Calculated properties

1. Pb2HfTiO6 (space group I4/m, #87): PBE (remark: doubtful) direction-averaged hole mass mh (harmonic mean) 0.733 m0